An In atom (bonded to 6 O at 2.09 to 2.25 Å) in amorphous In-Ga oxide (In:Ga = 3:1) (defect-free, quenched sample 4) was studied in HSE06 on r2SCAN geometries (remark: such values missed their lab check, which had only other elements; a learned potential made the glass), where its quadrupole coupling C_Q of ¹¹⁵In equals 138 MHz.
Within LAK on r2SCAN geometries, an In atom (bonded to 6 O; 3.88 Å from the defect) at an O vacancy holding one H (charge -1; as H on metal; the missing O was bonded to 3 Ga; nearest metals Ga at 1.8 Å, Ga at 1.9 Å, Ga at 2.2 Å, Ga at 3.3 Å and Ga at 3.9 Å) in amorphous indium-gallium oxide (1:5 In:Ga) (remark: such values missed their lab check, which had only other elements; a learned potential made the glass; metals trap two of the electrons, and in HSE06 such forms are almost never as stable as charge +1) is found to have a quadrupole coupling C_Q of ¹¹⁵In of 137 MHz.
An In atom (bonded to 6 O; to 5 O without the defect; 2.75 Å from the defect) at interstitial H (charge +1; as a hydroxyl; nearest metals In at 2.6 Å, In at 2.8 Å, In at 2.8 Å, In at 3.0 Å and Ga at 3.1 Å) in amorphous mixed oxide of indium, gallium and zinc in the atomic proportions 2:1:1 was studied in HSE06 on r2SCAN geometries (remark: such values missed their lab check, which had only other elements; a learned potential made the glass; the sign means little, as η is near 1), where its quadrupole coupling C_Q of ¹¹⁵In equals 324 MHz.
An In atom (bonded to 4 O; to 5 O without the defect; 2.32 Å from the defect) at an O vacancy (charge 0; the missing O was bonded to 1 In, 1 Ga and 1 Zn; nearest metals Ga at 1.6 Å, Zn at 1.7 Å, In at 2.3 Å, In at 3.0 Å and Zn at 3.1 Å) in amorphous In-Ga-Zn oxide (In:Ga:Zn = 4:2:3) was studied in LAK on r2SCAN geometries (remark: such values missed their lab check, which had only other elements; a learned potential made the glass), where its quadrupole coupling C_Q of ¹¹⁵In equals 210 MHz.
An In atom (bonded to 6 O; 3.52 Å from the defect) at an O vacancy (charge 0; the missing O was bonded to 1 In and 2 Ga; nearest metals Ga at 1.7 Å, In at 2.0 Å, Ga at 2.1 Å, Ga at 3.0 Å and Zn at 3.3 Å) in a-InGaZnO4 (cooling rate 270 K/ps) was studied in HSE06 on r2SCAN geometries (remark: such values missed their lab check, which had only other elements; a learned potential made the glass), where its quadrupole coupling C_Q of ¹¹⁵In equals 148 MHz.
Within HSE06 on r2SCAN geometries, an In atom (bonded to 6 O; 2.78 Å from the defect) at interstitial H (charge -1; as a hydroxyl; nearest metals In at 2.5 Å, In at 2.6 Å, In at 2.7 Å, Zn at 2.8 Å and In at 2.8 Å) in amorphous mixed oxide of indium, gallium and zinc in the atomic proportions 3:1:1 (remark: such values missed their lab check, which had only other elements; a learned potential made the glass; metals trap two of the electrons, and in HSE06 such forms are almost never as stable as charge +1; includes a lasting rearrangement of the glass) is found to have a quadrupole coupling C_Q of ¹¹⁵In of -253 MHz.
Within r2SCAN meta-GGA, an In atom (bonded to 5 O at 2.05 to 2.16 Å) in amorphous mixed oxide of indium, gallium and zinc in the atomic proportions 4:1:1 (quenched sample no. 3, free of defects) (remark: such values missed their lab check, which had only other elements; a learned potential made the glass) is found to have a quadrupole coupling C_Q of ¹¹⁵In of 184 MHz and a field-gradient asymmetry η of 0.54.
Within HSE06 on r2SCAN geometries, an In atom (bonded to 6 O; 3.69 Å from the defect) at interstitial H (charge +1; as a hydroxyl; nearest metals In at 2.6 Å, Ga at 2.8 Å, In at 2.8 Å, Ga at 3.0 Å and Ga at 3.0 Å) in amorphous indium-gallium oxide (1:1 In:Ga) (remark: such values missed their lab check, which had only other elements; a learned potential made the glass) is found to have a quadrupole coupling C_Q of ¹¹⁵In of -230 MHz.
Within r2SCAN meta-GGA, an In atom (bonded to 6 O at 2.08 to 2.43 Å) in amorphous mixed oxide of indium, gallium and zinc in the atomic proportions 2:1:3 (quenched sample no. 1, free of defects) (remark: such values missed their lab check, which had only other elements; a learned potential made the glass) is found to have a quadrupole coupling C_Q of ¹¹⁵In of -214 MHz and a field-gradient asymmetry η of 0.77.
An In atom (bonded to 6 O at 2.11 to 2.32 Å) in amorphous mixed oxide of indium, gallium and zinc in the atomic proportions 1:1:2 (quenched sample no. 4, free of defects) was studied in r2SCAN meta-GGA (remark: such values missed their lab check, which had only other elements; a learned potential made the glass), where its quadrupole coupling C_Q of ¹¹⁵In equals 170 MHz and its field-gradient asymmetry η equals 0.41.
Within HSE06 on r2SCAN geometries, an In atom (bonded to 6 O; 2.75 Å from the defect) at interstitial H (charge +1; as a hydroxyl; nearest metals Zn at 2.3 Å, In at 2.6 Å, In at 2.7 Å, In at 2.8 Å and In at 2.8 Å) in amorphous indium-zinc oxide (2:1 In:Zn) (remark: such values missed their lab check, which had only other elements; a learned potential made the glass) is found to have a quadrupole coupling C_Q of ¹¹⁵In of -218 MHz.
Within r2SCAN meta-GGA, an In atom (neighbours O at 2.08, 2.13, 2.22 and 2.22 Å; H at 1.84 Å; nearest metal Zn at 2.97 Å; 1.84 Å from the defect) at an O vacancy holding one H (charge +1; as H on metal; the missing O was bonded to 4 In; nearest metals In at 2.0 Å, In at 2.2 Å, In at 2.8 Å, In at 3.0 Å and In at 3.6 Å) in amorphous indium-zinc oxide (5:1 In:Zn) (remark: such values missed their lab check, which had only other elements; a learned potential made the glass) is found to have a quadrupole coupling C_Q of ¹¹⁵In of -155 MHz and a field-gradient asymmetry η of 0.46.
Within r2SCAN meta-GGA, an In atom (with a share of the trapped electrons; neighbours O at 2.09, 2.16, 2.24 and 2.26 Å; nearest metal In at 3.11 Å; 2.04 Å from the defect) at an O vacancy (charge 0; the missing O was bonded to 3 In; nearest metals In at 1.7 Å, In at 2.0 Å, In at 2.6 Å, In at 3.8 Å and In at 3.8 Å) in amorphous In2O3 (remark: such values missed their lab check, which had only other elements; a learned potential made the glass; it may ionize in a larger cell) is found to have a quadrupole coupling C_Q of ¹¹⁵In of -146 MHz and a field-gradient asymmetry η of 0.13.
An In atom (bonded to 6 O; to 5 O without the defect; 3.97 Å from the defect) at interstitial H (charge -1; as a hydroxyl; nearest metals Ga at 2.5 Å, In at 2.8 Å, Zn at 2.8 Å, Zn at 3.2 Å and Ga at 3.3 Å) in amorphous mixed oxide of indium, gallium and zinc in the atomic proportions 3:1:2 was studied in r2SCAN meta-GGA (remark: such values missed their lab check, which had only other elements; a learned potential made the glass; it may ionize in a larger cell; metals trap two of the electrons, and in HSE06 such forms are almost never as stable as charge +1; the sign means little, as η is near 1), where its quadrupole coupling C_Q of ¹¹⁵In equals 287 MHz and its field-gradient asymmetry η equals 0.91.
An In atom (bonded to 5 O at 2.05 to 2.28 Å) in amorphous mixed oxide of indium, gallium and zinc in the atomic proportions 1:2:1 (quenched sample no. 4, free of defects) was studied in LAK on r2SCAN geometries (remark: such values missed their lab check, which had only other elements; a learned potential made the glass), where its quadrupole coupling C_Q of ¹¹⁵In equals -232 MHz.
Within r2SCAN meta-GGA, an In atom (neighbours O at 2.10, 2.14, 2.18 and 2.27 Å; H at 1.90 Å; nearest metal In at 3.27 Å; 1.9 Å from the defect) at an O vacancy holding one H (charge +1; as H on metal; the missing O was bonded to 3 In; nearest metals In at 2.1 Å, In at 2.2 Å, In at 2.3 Å, In at 3.5 Å and In at 3.8 Å) in amorphous In-Ga-Zn oxide (In:Ga:Zn = 10:1:1) (remark: such values missed their lab check, which had only other elements; a learned potential made the glass) is found to have a quadrupole coupling C_Q of ¹¹⁵In of 119 MHz and a field-gradient asymmetry η of 0.57.